Calculations on half-Heusler MgLiP with HSE06 yield a calculated minimum vertical gap between the valence and conduction bands of 3.33 eV.